With hybrid DFT (HSE06), we obtain for Co_{C} in β-silicon carbide (+2 charge state, spin 1/2, Co relaxed to an interstitial-like position next to its vacated site) (remark: from a small supercell, whose images affect the defect strongly; rough, as a distortion around the defect is nearly unstable) a Co–C stretching force constant for the 2 nearest C atoms among the neighbors of Co and of its initial site of 5.3 eV/Å², a Co–Si stretching force constant for the 2 nearest Si atoms among the neighbors of Co and of its initial site of 11.9 eV/Å², a radial force constant for the 3rd shortest Co–Si contact (counting Si atoms neighbouring Co or its unrelaxed site) of 10.3 eV/Å², a radial force constant for the 3rd shortest Co–C contact (counting C atoms neighbouring Co or its unrelaxed site) of 5.3 eV/Å² and a k_stretch(Co–Si) for the 4th closest Si to Co among those adjacent to it or to its initial site of -1.9 eV/Å².